Calculated properties

borophosphosilicate glass (BPSG) with 3 B and 2 P atoms per 14 Si atoms (Si28B6P4O75 cell), reaction Si-O + NH3 → Si-NH2 + H-O of one molecule with one Si-O bond, single typical site: bond length 1.64 Å, Si under attack with 4 O neighbors, departing O with 2 Si neighbors and a bond angle of 128° | r2SCAN+rVV10 (remark: the glass is a bond-switching model; other bonds change too) | zero-point correction to the energy of the molecule beside the bond before it reacts (relative to the free gas and the empty glass) 0.17 eV
a-SiCN:H (39 at.% H, Si36N22C28H54), reaction Si-H + CH3OH → Si-OCH3 + H2 of one molecule with one Si-H bond, at one 1.49 Å Si–H bond selected for a low transition-state energy, attacked Si coordinated by 1 H, 2 N and 1 C, leaving H by 1 Si | r2SCAN+rVV10 (remark: the glass is a bond-switching model) | zero-point correction to the energy of the molecule beside the bond before it reacts (relative to the free gas and the empty glass) 0.02 eV | zero-point correction to the reaction energy (from the free gas and the empty glass, with the by-product removed to the gas) -0.19 eV
amorphous SiO2, reaction Si-O + HBr → Si-Br + H-O of one molecule with one Si-O bond, at one 1.6 Å bond picked as typical, with the attacked Si bonded to 4 O, and the leaving O to 2 Si at an angle of 165° to the bond | r2SCAN+rVV10 (remark: a learned potential made the glass) | zero-point correction to the energy of the molecule beside the bond before it reacts (relative to the free gas and the empty glass) 0.04 eV
amorphous organosilicate dielectric (SiCOH) averaging 0.67 methyl groups per silicon atom (simulated as Si27C18O45H54), reaction Si-CH3 + NH3 → Si-NH2 + CH4 of one molecule with one Si-CH3 bond, attack on Si bonded to 3 O and 1 C, cleaving one 1.83 Å bond to C that carries 3 H and 1 Si, at 110°, 111° and 113° to that bond, site chosen for low product energy | r2SCAN+rVV10 (remark: the glass is a bond-switching model) | zero-point correction to the energy of the molecule beside the bond before it reacts (relative to the free gas and the empty glass) 0.07 eV | zero-point correction to the transition-state energy (relative to the free gas and the empty glass) -0.03 eV | zero-point correction to the reaction energy (from the free gas and the empty glass, with the by-product removed to the gas) -0.01 eV